| Crystal | Symmetry | System | Functional | Remark | Thermal conductivity (lattice part, 200 K) [W m⁻¹ K⁻¹] | Thermal conductivity (lattice part, 400 K) [W m⁻¹ K⁻¹] | Thermal conductivity (lattice part, 600 K) [W m⁻¹ K⁻¹] |
|---|---|---|---|---|---|---|---|
| ZnInGaO4 | R3m | aluminum atom occupying an indium lattice site, ordered model, q = 0, defect density 1e20 cm⁻³, orientational average | PBEsol (partly with r²SCAN force constants) + T-matrix and Boltzmann transport | the same calculation in r2SCAN missed its lab check; the real, disordered material conducts heat much less well | 36.0 | 15.3 | 9.63 |
| C | Fd-3m | Pt on C's site, charge -1, 3 unpaired electrons, no free-carrier scattering, 1e20 defects/cm³ | r²SCAN + T-matrix and Boltzmann transport | this method missed its lab check on dopants that give free carriers; leaves out scattering by the defect's spin or reorientation | 479 | 430 | 393 |
| diamond-cubic Ge | - | substitutional boron atom, charge -1, defect conc. 1E20 cm-3, w/o free-carrier scattering | HSE06 (partly with r²SCAN force constants) + T-matrix and Boltzmann transport | the same calculation in r2SCAN missed its lab check on dopants that give free carriers; from a small supercell, whose images affect the defect strongly | 77.5 | 39.7 | 26.7 |
| c-BN | - | fluorine at an interstitial site, charge +1, defect conc. 1E20 cm-3, w/o free-carrier scattering | HSE06 (partly with r²SCAN force constants) + T-matrix and Boltzmann transport | the same calculation in r2SCAN missed its lab check on dopants that give free carriers; the defect's scattering is probably a little low; from a small supercell, whose images affect the defect strongly | 889 | 403 | 318 |
| 4H-SiC | P63mc | interstitial Mn, 4H polytype, charge +1, no free-carrier scattering, 1e20 defects/cm³, averaged over directions | HSE06 (partly with r²SCAN force constants) + T-matrix and Boltzmann transport | the same calculation in r2SCAN missed its lab check on dopants that give free carriers; the defect's scattering is probably a little low | 391 | 171 | 115 |
| zinc blende InAs | F-43m | scandium atom occupying an indium lattice site, neutral defects at 1e20 cm⁻³ | PBEsol (partly with r²SCAN force constants) + T-matrix and Boltzmann transport | the same calculation in r2SCAN missed its lab check; the host's gap nearly or wholly closes in this functional | 17.2 | 9.39 | 6.31 |
| corundum (Al2O3) | - | tungsten atom occupying an aluminum lattice site, defect charge +3, conc. 1E20 cm-3, w/o free-carrier scattering, directional avg. | r²SCAN + T-matrix and Boltzmann transport | this method missed its lab check on dopants that give free carriers; the defect's scattering is probably a little low | 34.2 | 18.5 | 13.3 |
| AlSb | F-43m | vacancy on Sb's site, charge +3, no free-carrier scattering, 1e20 defects/cm³ | HSE06 (partly with r²SCAN force constants) + T-matrix and Boltzmann transport | the same calculation in r2SCAN missed its lab check on dopants that give free carriers; the defect's scattering is probably a little low; a lower structure may have been missed; this charge state may not be the stable one | 17.4 | 11.8 | 9.36 |
| wurtzite GaN | P63mc | niobium atom occupying a gallium lattice site, defect charge +2, conc. 1E20 cm-3, w/o free-carrier scattering, directional avg. | r²SCAN + T-matrix and Boltzmann transport | this method missed its lab check on dopants that give free carriers; the defect's scattering is probably a little low | 237 | 117 | 80.1 |
| wurtzite AlN | - | iron atom occupying an aluminum lattice site, 1×10^20 uncharged defects per cm³, each with 5 unpaired electrons, mean over directions | r²SCAN + T-matrix and Boltzmann transport | this method missed its lab check; leaves out scattering by the defect's spin or reorientation | 319 | 146 | 97.6 |
| beta-Si3N4 | P63/m | C on Si's site, charge -2, C relaxed off the site, no free-carrier scattering, 1e20 defects/cm³, averaged over directions | PBEsol (partly with r²SCAN force constants) + T-matrix and Boltzmann transport | the same calculation in r2SCAN missed its lab check on dopants that give free carriers; the defect's scattering is probably a little low; this method makes the pure crystal's conductivity far too high | 135 | 69.8 | 48.0 |
| zinc-blende AlAs | F-43m | Ge on Al's site, charge +1, no free-carrier scattering, 1e20 defects/cm³ | HSE06 (partly with r²SCAN force constants) + T-matrix and Boltzmann transport | the same calculation in r2SCAN missed its lab check on dopants that give free carriers; the defect's scattering is probably a little low | 88.6 | 47.2 | 31.7 |
| rock salt MgO | - | hafnium atom occupying a magnesium lattice site, charge +2, defect conc. 1E20 cm-3, w/o free-carrier scattering | HSE06 (partly with r²SCAN force constants) + T-matrix and Boltzmann transport | the same calculation in r2SCAN missed its lab check on dopants that give free carriers; the defect's scattering is probably a little low | 48.1 | 28.4 | 19.5 |
| zinc blende GeSi | F-43m | chromium atom occupying a germanium lattice site, 1×10²⁰ neutral defects per cm³, each with 2 unpaired electrons, host modeled as ordered | r²SCAN + T-matrix and Boltzmann transport | this method missed its lab check; leaves out scattering by the defect's spin or reorientation; the real, disordered material conducts heat much less well | 76.5 | 45.5 | 34.1 |
| cubic BAs | F-43m | fluorine at an interstitial site, charge -1, defect conc. 1E20 cm-3, w/o free-carrier scattering | PBEsol (partly with r²SCAN force constants) + T-matrix and Boltzmann transport | the same calculation in r2SCAN missed its lab check on dopants that give free carriers | 349 | 223 | 166 |
| rutile SnO2 | P42/mnm | Fe on Sn's site, charge +1, 3 unpaired electrons, no free-carrier scattering, 1e20 defects/cm³, averaged over directions | r²SCAN + T-matrix and Boltzmann transport | this method missed its lab check on dopants that give free carriers; the defect's scattering is probably a little low; leaves out scattering by the defect's spin or reorientation; the change in the bonds probably reaches beyond the atoms calculated | 57.9 | 28.1 | 18.7 |
| zinc-blende GaAs | F-43m | Ni on Ga's site, charge -1, 2 unpaired electrons, no free-carrier scattering, 1e20 defects/cm³ | r²SCAN + T-matrix and Boltzmann transport | this method missed its lab check on dopants that give free carriers; the defect's scattering is probably a little low; leaves out scattering by the defect's spin or reorientation | 29.1 | 17.1 | 12.0 |
| zinc blende BP | F-43m | oxygen atom occupying a phosphorus lattice site, charge +1, defect conc. 1E20 cm-3, w/o free-carrier scattering | r²SCAN + T-matrix and Boltzmann transport | this method missed its lab check on dopants that give free carriers | 337 | 163 | 116 |
| bixbyite In2O3 | Ia-3 | Co on In's site, S6-symmetric In site, neutral, 1e20 defects/cm³ | HSE06 (partly with r²SCAN force constants) + T-matrix and Boltzmann transport | the same calculation in r2SCAN missed its lab check | 20.4 | 8.95 | 6.05 |
| monoclinic HfO2 | - | fluorine atom occupying an oxygen lattice site, threefold-coordinated O site, -1 charge state, free-carrier scattering neglected, defect concentration 1×10²⁰ cm⁻³, directionally averaged | r²SCAN + T-matrix and Boltzmann transport | this method missed its lab check on dopants that give free carriers; the defect's scattering is probably a little low; the change in the bonds probably reaches beyond the atoms calculated; the host's anharmonic force constants fit less well than usual; sensitive to a small gap between the defect's levels | 16.8 | 8.50 | 5.89 |